CoPt8 in I4/mmm, No. 139, (100) facet, slab thickness = 12.4 Å | PBEsol | work function φ: 5.33 eV